Calculated properties

When the reaction BH3(g) → BH2* + H* (dissociative adsorption) at the two atoms of one dimer (bare Si and bare Si) on clean Si(001)-(2×1) under +1.5% biaxial strain (2.44 nm² surface cell) is calculated with rev-vdW-DF2//r2SCAN+rVV10 (remark: not checked against measurements), the binding energy before reaction (negative if bound) is -1.99 eV and the reaction energy relative to the separated reactants is -1.96 eV.

We ran rev-vdW-DF2//r2SCAN+rVV10 on the etch step (*O)SiF3 + PF5(g) → *OPF4 + SiF4(g) (PF5 breaking the last Si-O back bond; once the site has reacted with 2 HF) on OH-terminated SiO₂(101) (α-cristobalite, single silanols, 4.9 OH nm⁻²) (1.63 nm² surface cell) (remark: not checked against measurements) and found that its binding energy of the reactant to the surface (negative if bound) is -0.27 eV, its relative energy of the separated products (separated reactants = 0) is -0.19 eV, its ΔE (separated reactants → adsorbed products) is -0.37 eV and its desorption energy E_des of the volatile product is 0.19 eV.